Computed values

Task: estimate the r2SCAN with the gap of HSE06, with independent particles result for CaSb2O4 (space group P42/mbc).
Answer: Im(ñ) of the film at 193 nm 0.82 and film refractive index at 193 nm 1.97

Q: What does r2SCAN, with independent particles give for NbIr2B2 (space group R3m)?
A: The Im(ñ) of the film at 193 nm is 2.45, the film refractive index at 193 nm is 1.75 and the film thickness required to reach an optical density of 3 at 193 nm is 43 nm.

Q: What does r2SCAN, with independent particles give for trigonal La7Mg2N8 (space group P-3m1)?
A: The Im(ñ) of the film at 193 nm is 1.36 and the film refractive index at 193 nm is 2.27.

Q: What does r2SCAN+U with the gap of HSE06, with independent particles give for trigonal Ni4Nb2O9 (space group P3c1)?
A: The Im(ñ) of the film at 193 nm is 1.12 and the film refractive index at 193 nm is 2.27.

Task: estimate the r2SCAN+rVV10 with the gap of HSE06, with independent particles result for triclinic Li3Se4 (space group P-1).
Answer: Im(ñ) of the film at 193 nm 1.02 and film refractive index at 193 nm 2.15

Task: estimate the r2SCAN+rVV10 with the gap of HSE06, with independent particles result for LiGe3N4 (space group Aea2).
Answer: Im(ñ) of the film at 193 nm 0.90 and film refractive index at 193 nm 2.59

Q: What does r2SCAN+rVV10 with the gap of HSE06, with independent particles give for trigonal BiTiSbO6 (space group P312)?
A: The Im(ñ) of the film at 193 nm is 1.20 and the film refractive index at 193 nm is 2.43.

Q: What does r2SCAN with the gap of HSE06, with independent particles give for trigonal BiScCl6 (space group P-31c)?
A: The Im(ñ) of the film at 193 nm is 1.08 and the film refractive index at 193 nm is 2.16.

Q: What does r2SCAN+rVV10 with the gap of HSE06, with independent particles give for Sn3TeS5 (space group P31m)?
A: The Im(ñ) of the film at 193 nm is 2.46 and the film refractive index at 193 nm is 2.47.

Q: What does r2SCAN with the gap of HSE06, with independent particles give for CaZn2N2 (space group P-3m1)?
A: The Im(ñ) of the film at 193 nm is 1.52 and the film refractive index at 193 nm is 2.20.

Task: estimate the r2SCAN+rVV10 with the gap of HSE06, with independent particles result for triclinic In5SnSb3Te (space group P1).
Answer: Im(ñ) of the film at 193 nm 2.14 and film refractive index at 193 nm 0.87

Q: What does r2SCAN, with independent particles give for orthorhombic OsIr (space group Pmma)?
A: The Im(ñ) of the film at 193 nm is 2.74, the film refractive index at 193 nm is 1.07 and the film thickness required to reach an optical density of 3 at 193 nm is 40 nm.